Calculated properties

β-Si3N4(0001) with 6.0 NH2 and 6.0 NH per nm², etch step (*N)2(*NH)SiCl + HF(g) → (*N)2SiClF···*NH2 (HF adding across the Si-N back bond (to *NH)), 1.50 nm² cell by HSE06-D3(BJ)//r²SCAN+rVV10 (remark: not checked against measurements) => adsorption energy before reaction (negative if bound) -0.75 eV
Ge(111):Br with one Br per top Ge, etch step (*Ge)3GeBr + HCl(g) → (*Ge)2GeBrCl + *GeH (HCl breaking the Ge-Ge back bond), 1.25 nm² slab cell by RPBE//r²SCAN+rVV10 (remark: not checked against measurements) => adsorption energy before reaction (negative if bound) 0.04 eV, reaction energy (from the separated reactants to the product) 2.59 eV
α-cristobalite SiO2(101) with 4.9 single silanols per nm², reaction O-Cu(acac)* + HCOOH → O-Cu(O2CH)* + Hacac (co-reactant's ligand exchange; following O-H* + Cu(acac)2 → O-Cu(acac)* + Hacac; the grafted Cu is bonded to one O of the surface), 1.63 nm² cell by ωB97M-V//r²SCAN+rVV10 (remark: not checked against measurements) => adsorption energy before reaction (negative if bound) -1.01 eV, reaction energy (from the separated reactants to the separated products) 1.08 eV, reaction energy (from the separated reactants to the separated products, at the best site found) 0.53 eV, reaction energy (from the separated reactants to the adsorbed products, before desorption) -0.22 eV, desorption energy of the gaseous product 1.29 eV
H/Si(111), reaction SnH4(g) + H* → SnH3* + H2(g) (exchange with a surface group; the molecule's Sn atom gives one of its own H atoms to the leaving group, and takes the surface's) at a surface Si atom, A_cell = 1.15 nm² by HSE06-D3(BJ)//r²SCAN+rVV10 with a ωB97M-V cluster correction (remark: not checked against measurements) => adsorption energy before reaction (negative if bound) -0.23 eV, reaction energy (from the separated reactants to the separated products) -0.52 eV, reaction energy (from the separated reactants to the adsorbed products, before desorption) -0.52 eV, desorption energy of the gaseous product 0.00 eV